Simulation summary

Within r²SCAN, YZr₂In (Cmcm) is found to have an occupation n_4d per Y atom of 1.8, a mean energy of the filled yttrium 4d states measured from the Fermi level of -1.28 eV, an occupation n_4d per Zr atom of 3.0, a mean energy of the filled zirconium 4d states measured from the Fermi level of -1.20 eV, an occupation n_5s per In atom of 1.2 and a mean energy of the filled indium 5s states measured from the Fermi level of -5.52 eV.